Simulation summary

At the DFT-r2SCAN level, MgRh3C (Pm-3m) shows an elastic constant C11 of 405 GPa, an elastic constant C12 of 125 GPa and an elastic constant C44 of 84.4 GPa.
At the DFT-r2SCAN level, W2NiPt8 (C2/m) shows an elastic constant C11 of 434 GPa, an elastic constant C12 of 213 GPa, an elastic constant C13 of 177 GPa, an elastic constant C22 of 359 GPa, an elastic constant C23 of 217 GPa and an elastic constant C33 of 379 GPa.
At the r2SCAN+U level, FeNbF6 (P-1) shows an elastic constant C45 of -4.8 GPa, an elastic constant C46 of -2.4 GPa and an elastic constant C56 of -12.9 GPa.
At the DFT-r2SCAN level, Hf8N5 (P-4m2) shows an elastic constant C11 of 314 GPa, an elastic constant C12 of 214 GPa, an elastic constant C13 of 132 GPa, an elastic constant C33 of 338 GPa, an elastic constant C44 of 125 GPa and an elastic constant C66 of 77.9 GPa.
At the DFT-r2SCAN level, La8Ir5Pd (I-4) shows an elastic constant C16 of -0.2 GPa.
At the DFT-r2SCAN level, Mg6AuAl2 (P-62m) shows an elastic constant C11 of 109 GPa, an elastic constant C12 of 35.0 GPa, an elastic constant C13 of 39.5 GPa, an elastic constant C33 of 61.7 GPa and an elastic constant C44 of 25.0 GPa.
At the r2SCAN+rVV10 level, C12H9CdN3O4 (P-1) shows an elastic constant C24 of 4.7 GPa, an elastic constant C25 of 3.4 GPa, an elastic constant C26 of 0.7 GPa, an elastic constant C34 of -0.2 GPa, an elastic constant C35 of -0.8 GPa and an elastic constant C36 of -0.4 GPa.
According to DFT-r2SCAN, ScHfCu4 (P4/mmm) has an elastic constant C11 of 161 GPa, an elastic constant C12 of 120 GPa, an elastic constant C13 of 99.5 GPa, an elastic constant C33 of 208 GPa, an elastic constant C44 of 59.6 GPa and an elastic constant C66 of 110 GPa.
According to DFT-r2SCAN, La2AgSi3 (Imm2) has an elastic constant C44 of 61.9 GPa, an elastic constant C55 of 56.6 GPa and an elastic constant C66 of 58.9 GPa.
At the DFT-r2SCAN level, CaBi2O3(TeO3) (R3) shows an elastic constant C11 of 104 GPa, an elastic constant C12 of 86.6 GPa, an elastic constant C13 of 22.5 GPa, an elastic constant C33 of 31.2 GPa, an elastic constant C44 of 30.3 GPa and an elastic constant C14 of -5.6 GPa.
According to DFT-r2SCAN, Zr5TiRh6 (C2/m) has an elastic constant C44 of 78.0 GPa, an elastic constant C55 of 44.1 GPa, an elastic constant C66 of 89.1 GPa, an elastic constant C15 of 10.9 GPa, an elastic constant C25 of -2.0 GPa and an elastic constant C35 of -7.5 GPa.
At the DFT-r2SCAN level, LaMgZn2Si2 (P-3m1) shows an elastic constant C11 of 128 GPa, an elastic constant C12 of 57.3 GPa, an elastic constant C13 of 59.2 GPa, an elastic constant C33 of 98.3 GPa, an elastic constant C44 of 56.7 GPa and an elastic constant C14 of 17.7 GPa.